NdLuO₃ [Pnma], temperature: 300 by Boltzmann equation in PET-OMat, on a structure that the potential relaxed and DFT didn't => off-diagonal fraction κ_OD/κ_L at 300 K (phonon Boltzmann transport, MLFF) 20 %, four-phonon scattering fraction for heat-carrying phonons at 300 K (BTE, MLIP) 13 %, Λ_50 at 300 K (phonon BTE, MLIP) 17.9 nm
RbGaSe₂ [C2/c], temperature: 300 by Boltzmann equation in PET-MAD, on a structure that the potential relaxed and DFT didn't => off-diagonal fraction κ_OD/κ_L at 300 K (phonon Boltzmann transport, MLFF) 12 %, four-phonon scattering fraction for heat-carrying phonons at 300 K (BTE, MLIP) 17 %, Λ_50 at 300 K (phonon BTE, MLIP) 4.0 nm